the reaction NH3* + F* → NH2* + HF* on Ru(0001) precovered with 13.8 O per nm², 1.02 nm² cell / optB88-vdW//rev-vdW-DF2 (remark: not checked against measurements; the layer rearranges into a higher form than its reference, and a lower one may exist) / ΔrE for separately adsorbed species: -0.23 eV
LiF(100), ligand transfer F* + CH3OH → OCH3* + HF, which hands OCH3 to a top Li atom (originally bonded to 5 F), 1.18 nm² surface cell / rev-vdW-DF2//r2SCAN+rVV10 (remark: r2SCAN+rVV10 missed its lab check on barriers; a higher saddle may lie on the way; a lower path may exist; the saddle may be that of another motion) / ΔE‡ relative to the adsorbed state: 1.65 eV / transition-state energy relative to the separated reactants: 1.29 eV / backward barrier from the adsorbed product state: 0.66 eV
diamond cubic Si [Fd-3m], interstitial Co, charge +1, 2 unpaired electrons / HSE06 (partly with r2SCAN force constants) + T-matrix (remark: not checked against measurements; leaves out scattering by the defect's spin or reorientation) / lowest-lying phonon scattering resonance frequency, phase-shift derived, sharp or broad: 5.0 THz
2H-WSe2 [P63/mmc], vacancy of W, net spin 2 μB at charge 0 and 3 μB at charge -1, in a metastable form at charge 0 / r2SCAN (remark: the spin is unsure) / configuration-coordinate difference ΔQ between the q = 0 and q = -1 equilibrium geometries: 3.23 amu^½ Å / max. atomic displacement, 0/-1: 0.11 Å
ordered Hf0.5Zr0.5O2 [Pc, monoclinic], Y_Hf defect, polar orthorhombic phase, Hf and Zr in alternate (001) planes, charge +1, spin 1, about C1 symmetry, nucleus: Hf with 7 O at 2.01 to 2.20 Å, 2.2 Å from the atom with the most spin / PBEsol on HSE06 geometries (remark: a lower, rearranged state exists; the defect's images may have set the spin's place) / spin-up minus spin-down electron count in the atom's Voronoi cell: -0.015 electrons
In-Zn-O in the amorphous phase (In:Zn at. ratio 1:3), O atom (bonded to 4 Zn; 3.05 Å from the defect) at interstitial H (charge +1; as a hydroxyl; nearest metals Zn at 2.3 Å, Zn at 2.5 Å, In at 2.6 Å, In at 2.9 Å and Zn at 2.9 Å) / r2SCAN (remark: such values missed their lab check; a learned potential made the glass; includes a lasting rearrangement of the glass) / nuclear quadrupole coupling constant C_Q of ¹⁷O: 1.64 MHz / quadrupolar asymmetry parameter ηQ: 0.65
H3O⁺-promoted hydrolysis of the Si–H bond of SiH3-H in aqueous acid, reactants plus 3 explicit H2O, etchant conc. 1 M, direct non-adduct route / ωB97M-V/SMD//B3LYP-D4 (remark: this method missed its lab check; probably too high, as the hydronium must stay beside the bond) / Gibbs free energy barrier at 25 °C (largest rise from the reactants or any preceding minimum): 130.9 kJ mol⁻¹ / lg(k/s⁻¹) per bond from Eyring theory at 25 °C and c(etchant) = 1 mol/L: -10.1 / log_10 of the per-bond second-order Eyring rate constant (M⁻¹ s⁻¹) at 25 °C in the dilute limit: -10.1
In-Zn-O in the amorphous phase (In:Zn at. ratio 2:1), In atom (bonded to 5 O at 2.06 to 2.30 Å), defect-free quenched configuration #8 / LAK on r2SCAN geometries (remark: such values missed their lab check, which had only other elements; a learned potential made the glass) / ¹¹⁵In NQCC (C_Q): -129 MHz